We ran r²SCAN on U2Al(10-11) surface (P6/mmm) and found that its surface energy σ is 1.41 J/m2. We ran r²SCAN on the (11-3) surface of LiMgAg3 (P21/m) and found that its surface energy σ is 0.90 J/m2.